First-principles data

* WC-type MoC, (11-20)-oriented surface, film 5.8 angstroms in thickness: PET-OMat-S (machine-learned potential) surface energy 3.39 J/m2
* TaSiAs [P4/nmm], (100) surface, 10.4 Å film: GGA-PBEsol surface energy 2.12 J/m2
* GaAlO₃ [R3c], (11-20)-oriented surface, film 9.8 angstroms in thickness: SevenNet-0+D3(BJ) (machine-learned potential) surface energy 1.86 J/m2
* ordered Si₂.₅Ge₁.₅C [I-4m2], (100)-oriented surface, film 7.1 angstroms in thickness: GGA-PBE surface energy 0.87 J/m2
* TiRuO₄ [Cmmm], (010)-oriented surface, film 13.2 angstroms in thickness: MACE-MPA-0 (machine-learned potential) surface energy 0.37 J/m2
* face-centered cubic Mg, (001)-oriented surface, film 20.3 angstroms in thickness: GGA-PBEsol (remark: doubtful: it includes the strain energy of another functional's geometry) surface energy 0.77 J/m2 [experiment: Mg (P63/mmc): mean surface energy = 0.79 J/m²]
* Cu₃Ni [Pm-3m], (111)-oriented surface, film 4.1 angstroms in thickness: EAM (force field) surface energy 1.55 J/m2
* Si₂CGe [Pmn2₁], (100)-oriented surface, film 4.9 angstroms in thickness: GGA-PBEsol surface energy 1.14 J/m2
* rock salt AgCl, (001)-oriented surface, film 10.9 angstroms in thickness: r²SCAN surface energy 0.22 J/m2
* BAlN2 [Pmn21], (100) surface, 7.1 Å film: GGA-PBEsol surface energy 1.09 J/m2
* rutile-type IrO₂, (001)-oriented surface, film 6.3 angstroms in thickness: MACE-MPA-0 (machine-learned potential) surface energy 2.04 J/m2
* HfTiO4 [P2/c], (001) surface, 10.2 Å film: GGA-PBE surface energy 1.06 J/m2